First-principles data

MoAg (P4/mmm) by PET-OMat-S (machine-learned potential) => lowest Γ-point phonon frequency excluding acoustic modes (imaginary reported as negative) 116.8 1/cm
Sn₃SSe₂ (P-3m1), using the Pb₃SSe₂ cell parameters by CHGNet 0.3.0 (machine-learned potential) => lowest Γ-point phonon frequency excluding acoustic modes (imaginary reported as negative) -51.39 1/cm
Pb6CdZnSe8 (P2/m) by PET-OMAD-S (machine-learned potential) => lowest Γ-point phonon frequency excluding acoustic modes (imaginary reported as negative) 21.33 1/cm
wurtzite aluminum nitride (P6₃mc) by DFT-PBEsol => lowest Γ-point phonon frequency excluding acoustic modes (imaginary reported as negative) 233.2 1/cm
FeSe (iron selenide), 2D form, biaxial strain ε_∥ = -1.5% by DFT-PBE (remark: doubtful) => lowest Γ-point phonon frequency excluding acoustic modes (imaginary reported as negative) 143.5 1/cm
In₂TeSe (R3m) by DFT (LDA) => lowest Γ-point phonon frequency excluding acoustic modes (imaginary reported as negative) 36.24 1/cm
GaN (gallium nitride) (R-3m) by MACE-MPA-0 (machine-learned potential) => lowest Γ-point phonon frequency excluding acoustic modes (imaginary reported as negative) 85.42 1/cm
TaV₂ Laves phase (Fd-3m), under biaxial strain of +1.2% in the (001) plane by PET-OMAD-S (machine-learned potential) => lowest Γ-point phonon frequency excluding acoustic modes (imaginary reported as negative) 135.2 1/cm
MgZnGe2O6 (R3) by DFT-PBEsol => lowest Γ-point phonon frequency excluding acoustic modes (imaginary reported as negative) 133.3 1/cm
PbHgS2 (R-3m), at 6 GPa by DFT (LDA) => lowest Γ-point phonon frequency excluding acoustic modes (imaginary reported as negative) 71.45 1/cm
CdZnSc₄O₈ (F-43m) by MACE-MPA-0 (machine-learned potential) => lowest Γ-point phonon frequency excluding acoustic modes (imaginary reported as negative) 115.8 1/cm
CaSc₂ZrO₆ (P4/mmm) by DFT-PBEsol => lowest Γ-point phonon frequency excluding acoustic modes (imaginary reported as negative) -294.2 1/cm
LaCu₂ (P6/mmm), 1 GPa by DFT-PBEsol => lowest Γ-point phonon frequency excluding acoustic modes (imaginary reported as negative) 125.2 1/cm
cinnabar (HgS) (P3221), -1% biaxial strain in the (0001) plane by PET-OMat-S+D3(BJ) (machine-learned potential) => lowest Γ-point phonon frequency excluding acoustic modes (imaginary reported as negative) 37.55 1/cm
YGa₂ (P6/mmm), uniaxial strain ε = +1.5% along [0001] by DFT-PBEsol (remark: doubtful: two programs disagree under PBEsol) => lowest Γ-point phonon frequency excluding acoustic modes (imaginary reported as negative) 35.17 1/cm
wurtzite copper(I) chloride, uniaxial strain ε = +0.8% along [1-100] by GFN1-xTB (tight binding) => lowest Γ-point phonon frequency excluding acoustic modes (imaginary reported as negative) 50.68 1/cm